When a pair made of substitutional C on the Al site and a vacant Al site in α-Al₂O₃ in R3̄c, rhombohedral (charge +1, spin 3/2, about C1 symmetry, nucleus: O with 3 Al at 1.87 to 1.94 Å, 5.13 Å from the atom with the most spin, mean of 2 alike) is calculated with r2SCAN on HSE06 geometries (remark: a state with opposed spins is lower; the ground state is unsure), the ¹⁷O quadrupole coupling constant is -11.2 MHz and the net spin within the atom's Voronoi cell is 0.685 electrons.

When substitutional Sn on the Hf site in monoclinic HfO₂ (charge -1, spin 1/2, about C1 symmetry, nucleus: O with 3 Hf at 2.11 to 2.20 Å and 1 Sn at 2.37 Å, 2.37 Å from the atom with the most spin) is calculated with r2SCAN on HSE06 geometries (remark: this charge is never the stable one), the ¹⁷O quadrupole coupling constant is -0.85 MHz and the net spin within the atom's Voronoi cell is 0.060 electrons.

We ran r2SCAN on HSE06 geometries on interstitial F in alpha-quartz SiO2 in P3221 (charge 0, spin 1/2, about C1 symmetry, nucleus: O with 2 Si at 1.60 to 1.62 Å, 2.57 Å from the atom with the most spin) and found that its ¹⁷O quadrupole coupling constant is -5.00 MHz and its net spin within the atom's Voronoi cell is 0.042 electrons.

We ran r2SCAN on HSE06 geometries on Ti on Zr's site in monoclinic ZrO2 in P21/c (charge +2, spin 1, about C1 symmetry, nucleus: O with 3 Zr at 2.04 to 2.16 Å, 2.78 Å from the atom with the most spin) (remark: a lower, rearranged state exists) and found that its ¹⁷O quadrupole coupling constant is 0.88 MHz and its net spin within the atom's Voronoi cell is 0.040 electrons.